Simulation summary

C4GePb3SiSn in P1
functional: AM05+SOC
remark: doubtful: it includes the strain energy of another functional's geometry
enthalpy of mixing ΔH_mix from the I-4 end members GeSi4C4Sn and GePb4C4Sn: 12.26 meV atom⁻¹